First-principles data

| Formula | Space group | Case | Method | Remark | Electron work function [eV] |
|---|---|---|---|---|---|
| In2SSeTe | - | neutral In vacancy (5-fold site) in a sheet, 35-atom cell | HSE06 | doubtful: the cells may differ in a second way, such as a distortion that only some of them made, so their differences needn't come from the stated change | 4.58 |
| Hf2TaSe6 | - | sheet | rMS-RPBEl | - | 4.77 |
| VCo$_3$Ni$_4$(100) slab | I4/mmm | d$_{slab}$ = 6.9 Å | r2SCAN | doubtful | 4.53 |
| YOs2Si2 | I4/mmm | (100) surface, 4.1 Å film | vdW-DF3-opt1 | - | 4.61 |
| BaIrAs$_2$ | - | thin film exposing the (001) face, thickness ≈ 11 Å, indices referred to the ordered cell, Ru substituted for the outermost Ir | HISS | - | 3.44 |
| Sc$_4$Pd$_2$CuIn(10$\bar{1}$0) slab | R$\bar{3}$m | d$_{slab}$ = 6.8 Å | r2SCAN | - | 3.48 |
| Fe5Al2 | R-3m | (10-11) surface, 10.2 Å film | LDA | - | 4.16 |
| Hf$_2$TiN$_2$(001) slab | C2/m | d$_{slab}$ = 22.5 Å | PBEsol | - | 3.16 |